Simulation summary

Na₂SrMnV₂O₈ (P2₁/c, no. 14)
functional: r2SCAN+U shifted to the HSE06 gap
energy at which direct absorption first reaches 1 per micrometre: 3.53 eV
calculated onset energy in excess of the band gap E_g: 0.17 eV
energy at which direct absorption first reaches 10 per micrometre: 3.67 eV
α at 589 nm (direct transitions only): 0.00 per μm
ideal solar cell efficiency for a 0.5 μm thick absorber with direct absorption only: 1.2 %

Na₂PdP₂O₇ (C2/c, no. 15)
functional: r2SCAN meta-GGA
band gap pressure coefficient: 17.2 meV/GPa
calculated dE_g/d ln V: -0.77 eV
calculated direct-gap volume deformation potential a_V: -1.02 eV
bulk modulus under hydrostatic loading: 45.0 GPa

Ti2Ta2Pt (I4/mmm)
functional: r2SCAN meta-GGA
mean Bader effective charge Q_B of Ti: 1.20 e
mean Bader effective charge Q_B of Ta: -0.33 e
mean Bader effective charge Q_B of Pt: -1.75 e

SrCaPbCl6 (P42nm)
functional: r2SCAN with spin–orbit coupling
valence-band spin splitting Δ_v: 0.00 meV
conduction-band spin splitting: 0.00 meV
spin-splitting parameter α of the conduction band: 0.08 eV Å

La2ScSb2 (P4/mbm)
functional: r2SCAN+rVV10
worst-axis ρ_0λ: 40.3 ×10⁻¹⁶ Ω m²
spin polarization of the current: 18 %

Rb₂LiLaCl₆ (Fm3̄m, no. 225)
functional: r2SCAN+rVV10
d_NN(Li–Cl): 2.51 Å
d_NN(La–Cl): 2.75 Å
d_NN(Rb–Cl): 3.72 Å

Ra2InSbO6 (Fm-3m)
functional: r2SCAN meta-GGA
number of 5p electrons per antimony atom in filled states: 1.1
occupied Sb 5p band centre relative to the VBM: -4.21 eV
number of 2p electrons per oxygen atom in filled states: 5.2
occupied O 2p band centre relative to the VBM: -1.57 eV

Ce2YTiN5 (Cmc21)
functional: r2SCAN meta-GGA
volume: 14.5 A^3/atom